DFT results

We ran r2SCAN on monoclinic ZrHf5N4 [C2/m] and found that its formation energy from the elements is -1.5 eV atom⁻¹.
When orthorhombic SnHf3C [Cmcm] is calculated with r2SCAN+rVV10, the K0 is 149 GPa.